Task: estimate the DD-RSH-CAM result for the point defect Mo_Al in zincblende AlAs (F-43m).
Answer: highest stable charge q 1 e

Task: estimate the DD-RSH-CAM result for Hf on In's site in InAl3As4 (P-43m) (an ordered alloy) (remark: a further charge may be stable; this method missed its lab check).
Answer: highest stable charge q 1 e and q_min (lowest stable charge state) 0.00 e